Simulation summary

| crystal | system | theory | work function [eV] |
|---|---|---|---|
| NiZn | slab model of the (110) surface, approx. thickness 8 Å, Pt instead of the outermost Zn | DFT (PBE) | 5.39 |